Calculated properties

| Crystal | Space group | System | Theory | Remark | Result |
|---|---|---|---|---|---|
| La6MnGe2S14 | P3 | at 300 K | r²SCAN | - | κL 1.9 W/mK; lattice thermal conductivity without isotope scattering 1.9 W/mK; lattice thermal conductivity including grain-boundary scattering (100 nm grains) 1.2 W/mK; phonon thermal diffusivity 1.2 mm²/s; isochoric heat capacity per unit volume 1.60 MJ/(m³ K); specific-heat-weighted anharmonic phonon linewidth in percent of frequency 2.4 |
| Y₂CuZnAs₂O₂ | P-4m2, no. 115 | temperature: 600 K | r²SCAN | metallic, and in good metals electrons carry most of the heat; the lattice part leaves out scattering by electrons, so may be too high | a-axis lattice thermal conductivity 2.9 W/mK; phonon thermal conductivity along b 2.9 W/mK; lattice thermal conductivity κl in the c direction 0.70 W/mK |
| SrEr₂S₄ | Pnma, no. 62 | temperature: 600 K | r²SCAN | - | a-axis lattice thermal conductivity 0.88 W/mK; phonon thermal conductivity along b 2.0 W/mK; lattice thermal conductivity κl in the c direction 1.1 W/mK |
| CaZrO₃ | Cmcm, no. 63 | temperature: 600 K | r²SCAN | - | a-axis lattice thermal conductivity 5.7 W/mK; phonon thermal conductivity along b 2.0 W/mK; lattice thermal conductivity κl in the c direction 3.1 W/mK |
| Mg2TaVO6 | R3 | at 300 K | r2SCAN+U | - | a-axis lattice thermal conductivity 6.9 W/mK; phonon thermal conductivity along b 6.9 W/mK; lattice thermal conductivity κl in the c direction 6.6 W/mK |
| AgInW₂O₈ | P2/c, no. 13 | temperature: 600 K | r²SCAN | - | κL 1.4 W/mK; lattice thermal conductivity without isotope scattering 1.4 W/mK; lattice thermal conductivity including grain-boundary scattering (100 nm grains) 1.3 W/mK; phonon thermal diffusivity 0.47 mm²/s; isochoric heat capacity per unit volume 3.02 MJ/(m³ K); specific-heat-weighted anharmonic phonon linewidth in percent of frequency 5.0 |
| Mg₂Ga₂S₅ | P-3m1, no. 164 | temperature: 600 K | r2SCAN+rVV10 | - | a-axis lattice thermal conductivity 6.5 W/mK; phonon thermal conductivity along b 6.5 W/mK |
| GaAl2As3 | Cc | at 300 K | r²SCAN | - | a-axis lattice thermal conductivity 42 W/mK; phonon thermal conductivity along b 38 W/mK; lattice thermal conductivity κl in the c direction 42 W/mK |
| Ca₃Se₂S | P-3m1, no. 164 | temperature: 600 K | r2SCAN+rVV10 | - | κL 4.5 W/mK; lattice thermal conductivity without isotope scattering 4.6 W/mK; lattice thermal conductivity including grain-boundary scattering (100 nm grains) 3.5 W/mK; phonon thermal diffusivity 2.7 mm²/s; isochoric heat capacity per unit volume 1.65 MJ/(m³ K); specific-heat-weighted anharmonic phonon linewidth in percent of frequency 2.0 |
| NaSr₄Sb₃O₁₂ | P2₁/c, no. 14 | temperature: 600 K | r²SCAN | - | κL 1.5 W/mK; lattice thermal conductivity without isotope scattering 1.5 W/mK; lattice thermal conductivity including grain-boundary scattering (100 nm grains) 1.4 W/mK; phonon thermal diffusivity 0.50 mm²/s; isochoric heat capacity per unit volume 2.91 MJ/(m³ K); specific-heat-weighted anharmonic phonon linewidth in percent of frequency 7.0 |
| La₂CuZnAs₂O₂ | P-4m2, no. 115 | temperature: 300 K | r²SCAN | metallic, and in good metals electrons carry most of the heat; the lattice part leaves out scattering by electrons, so may be too high | a-axis lattice thermal conductivity 6.4 W/mK; phonon thermal conductivity along b 6.4 W/mK; lattice thermal conductivity κl in the c direction 1.8 W/mK |
| Ge₂TeS₂ | Cc, no. 9 | temperature: 600 K | r2SCAN+rVV10 | - | a-axis lattice thermal conductivity 0.42 W/mK; phonon thermal conductivity along b 0.49 W/mK; lattice thermal conductivity κl in the c direction 0.38 W/mK |